- ordered LaIn0.5Ga0.5(110) (P4/mmm), 5.4 Å film: HISS+SOC (remark: doubtful) work function 2.9 eV